DFT results

formula & space group & case & theory & result \\
\hline
Ga3Al2P5 & R3m & (11-20) surface, 3.9 Å film & DFT (PBE) & average nearest-neighbor distance 2.304 Å; extent of the slab's atomic coordinates along the surface normal 2.341 Å; shortest interatomic contact 2.302 Å \\
hexagonal WSiC$_{2}$ & P6$_{3}$mc, hexagonal & - & DFT (PBEsol) & DOS within ~0.4 eV of E$_{F}$ 0.444 states/eV per atom \\